{"formula": "Ce2Ni4Ga3", "sg": "Cmce", "xc": "r2SCAN", "bulk modulus [GPa]": 119}
{"formula": "V2O11S2", "sg": "C2/c", "xc": "r2SCAN", "bulk modulus [GPa]": 36}
{"formula": "BiPd3", "sg": "Pmma", "xc": "r2SCAN", "bulk modulus [GPa]": 138}
{"formula": "chromatite (calcium chromate(VI))", "xc": "r2SCAN", "bulk modulus [GPa]": 80, "lab value": "bulk modulus = 103.7 GPa"}